Computed values

crystal; symmetry; case; method; result
Ga4Al6Sn; Immm; wavelength: 633, thickness: 10; r²SCAN; "mean absorption of a small sphere in water from 700 to 1350 nm 0.8 μm² per μm³; mean ε2 of the transitions between bands from 800 to 2500 nm 114.2"
CaC2O2N2; R32; -; HSE; magnetic moment 0.00 μB/atom